Calculated properties

crystal & space group & functional & bulk modulus K [GPa] & experiment \\
\hline
BaMoO2F & P4/mmm, no. 123 & r2SCAN+U & 135 & - \\
intermetallic TiNbRu2 & Fm-3m, no. 225 & PBEsol & 245 & - \\
CsMgZnBiSe & C222_1, no. 20 & r2SCAN & 22 & - \\
copper manganese sulfide (Cu3Mn3S8) & R-3m, no. 166 & r2SCAN & 85 & - \\
IrGaSi6 & R-3 & r2SCAN & 135 & - \\
silica & C2, no. 5 & r2SCAN & 17 & SiO2 (amorphous, silica glass): bulk modulus = 37 GPa \\
barium cadmium antimonide (Ba11Cd6Sb12) & C2/m, no. 12 & r2SCAN+rVV10 & 35 & - \\
cubic magnesium stannide & - & r2SCAN & 46 & bulk modulus = 41.3 GPa (Voigt average from measured stiffnesses) \\
Cu3Nb2O8 & P-1 & r2SCAN+U & 121 & - \\
strontium copper arsenide (SrCu4As3) & P4/mmm, no. 123 & r2SCAN & 88 & - \\
TaNiGe & Pnma & r2SCAN & 218 & - \\
LiSi11B6 & Cmce, no. 64 & r2SCAN & 106 & - \\